According to PBEsol, andalusite (Al$_2$SiO$_5$) (at 16 gigapascals) has a hole effective mass (harmonic mean over directions) of 3.229 m_e and a median optical excitation energy of 13.28 eV. At the r2SCAN+D3(BJ) level, C4S6 (P21/c) (-3% biaxial strain in the (010) plane, other dimensions held) shows a hole effective mass (harmonic mean over directions) of 1.625 m_e. According to r2SCAN, Ga2S3 (Cm) (+0.8% uniaxial strain along [001]) (remark: doubtful) has a hole effective mass (harmonic mean over directions) of 1.113 m_e. According to optPBE-vdW, C2N4O4Se3 (C2/c) (remark: doubtful) has a hole effective mass (harmonic mean over directions) of 3.058 m_e. At the r2SCAN level, SrPdAs2O6 (R3m) shows a hole effective mass (harmonic mean over directions) of 5.526 m_e, a G$_{VRH}$ of 24.16 GPa, a Young's modulus (Voigt–Reuss–Hill average) of 64.77 GPa, a ν$_{VRH}$ of 0.341 and a longitudinal acoustic velocity (polycrystalline average) of 4.793 km s⁻¹. At the optPBE-vdW level, C$_{10}$H$_{11}$NTe (P$\bar{1}$) shows a hole effective mass (harmonic mean over directions) of 3.200 m_e. According to LDA, Nb$_2$LiKO$_6$ (Amm2) has a hole effective mass (harmonic mean over directions) of 1.564 m_e. At the GLLB-SC level, TiHf$_2$SiO$_8$ (Cmm2) (biaxial ε$_∥$ = -3%, (001) plane) shows a hole effective mass (harmonic mean over directions) of 2.391 m_e.